Calculated properties

ordered Ga$_{0.75}$Al$_{0.25}$As in R3m, in the Ga$_{3}$AlP$_{4}$ lattice by PBE0 → calculated band gap 2.46 eV [expt.: Ga0.75Al0.25As (alloy, F-43m): band gap 1.81 eV (film, 300 K, direct, reflectivity)]